First-principles data

According to r²SCAN, Al4Ir2CoNi [C2/m] has a density of electronic states g(E) within roughly 0.4 eV on either side of the Fermi level of 0.308 states/eV per atom.

According to r2SCAN-L, Bi_W (next to 1 C and 5 N) in NbW₃CN₃ [Cm] (substitution level 1/9) has a density of electronic states g(E) within roughly 0.4 eV on either side of the Fermi level of 0.331 states/eV per atom.

At the HSE level, V_O⁰ (site 1 of 2) in Zr₈CO₃ [C2/m] (36 atoms per supercell) shows a density of electronic states g(E) within roughly 0.4 eV on either side of the Fermi level of 0.428 states/eV per atom.

According to optB88-vdW, v_Ni⁰ (site 3 of 5) in VNi₁₄Ge [P4/mmm] (32 atoms per supercell) has a density of electronic states g(E) within roughly 0.4 eV on either side of the Fermi level of 1.408 states/eV per atom, a spin polarisation near the Fermi level of -31.18 %, a total spin magnetic moment of the cell of 7.838 Bohr magnetons and a max. atomic spin moment m_s of 0.599 Bohr magnetons.

According to TASK, CoNi₄Cu₃ [P3m1] has a density of electronic states g(E) within roughly 0.4 eV on either side of the Fermi level of 0.935 states/eV per atom, a spin polarisation near the Fermi level of -71.27 % and a max. atomic spin moment m_s of 1.925 Bohr magnetons.

At the HISS level, RhPtPd6 [P4/mmm] shows a density of electronic states g(E) within roughly 0.4 eV on either side of the Fermi level of 0.975 states/eV per atom.

At the r²SCAN level, Zn_As in La₂Pt₃As [Fmmm] (substitution level 1/6) shows a density of electronic states g(E) within roughly 0.4 eV on either side of the Fermi level of 0.478 states/eV per atom.

According to GGA-PBEsol, Ni3Cu [C2/m] has a density of electronic states g(E) within roughly 0.4 eV on either side of the Fermi level of 1.345 states/eV per atom, a spin polarisation near the Fermi level of -53.12 % and a max. atomic spin moment m_s of 0.539 Bohr magnetons.

According to v2-sregTM, Ru2Co3 [P3m1] has a density of electronic states g(E) within roughly 0.4 eV on either side of the Fermi level of 1.057 states/eV per atom, a spin polarisation near the Fermi level of -30.92 % and a max. atomic spin moment m_s of 1.761 Bohr magnetons.

At the LDA level, D03 triiron aluminide shows a density of electronic states g(E) within roughly 0.4 eV on either side of the Fermi level of 1.074 states/eV per atom, a spin polarisation near the Fermi level of -17.59 % and a max. atomic spin moment m_s of 2.323 Bohr magnetons. Measurements on it find an ordered moment of 2.14 μB (for Fe, Fe I site).

According to GGA-PBEsol, Mg6CuGa2 [P-62m] has a density of electronic states g(E) within roughly 0.4 eV on either side of the Fermi level of 0.364 states/eV per atom.

At the WC level, Au₄Ag₅InSn₂ [P3m1] shows a density of electronic states g(E) within roughly 0.4 eV on either side of the Fermi level of 0.299 states/eV per atom.

At the r2SCAN+SOC level, Pd_Au in Mg₂Y₃Au₂AgIn [Cm] (substitution level 1/6) shows a density of electronic states g(E) within roughly 0.4 eV on either side of the Fermi level of 0.616 states/eV per atom.

According to r2SCAN+D3(BJ), CuIrCl₆ [C2/m] has a density of electronic states g(E) within roughly 0.4 eV on either side of the Fermi level of 0.431 states/eV per atom, a spin polarisation near the Fermi level of -56.93 % and a max. atomic spin moment m_s of 0.564 Bohr magnetons.

According to EV93, Fe₃PdNi₄ [Pmma] has a density of electronic states g(E) within roughly 0.4 eV on either side of the Fermi level of 0.766 states/eV per atom, a spin polarisation near the Fermi level of -58.90 % and a max. atomic spin moment m_s of 2.910 Bohr magnetons.

At the r2SCAN+SOC level, Zr_Hf⁰ in ordered Hf₀.₅Zr₀.₅Ge [R-3m] (28 atoms per supercell) shows a density of electronic states g(E) within roughly 0.4 eV on either side of the Fermi level of 0.214 states/eV per atom.